Computed values

compound  symmetry  theory  result
Pd2Cd3  P-3m1  optB88-vdW  N(E) within ~0.2 eV of E_F 0.356 states/eV per atom
PbSi4C4Sn  P3m1  r2SCAN  N(E) within ~0.2 eV of E_F 0.150 states/eV per atom; elastic stiffness c11 287.0 GPa; elastic stiffness c12 76.47 GPa; elastic stiffness c13 10.90 GPa; elastic stiffness c33 176.3 GPa; elastic stiffness c44 -5.19 GPa
TaWN2  Pmn21  PBEsol  N(E) within ~0.2 eV of E_F 0.494 states/eV per atom
Ti3TaC2As2  P3m1  HSE06  N(E) within ~0.2 eV of E_F 0.367 states/eV per atom
Mo3In  Pm-3n  r²SCAN+SOC  N(E) within ~0.2 eV of E_F 0.510 states/eV per atom
Au5Ag  P4/mmm  HSE12s  N(E) within ~0.2 eV of E_F 0.245 states/eV per atom
Y5Ge  C2/m  r2SCAN  N(E) within ~0.2 eV of E_F 1.367 states/eV per atom
V5RuGe2  P-4m2  BEEF-vdW  N(E) within ~0.2 eV of E_F 0.566 states/eV per atom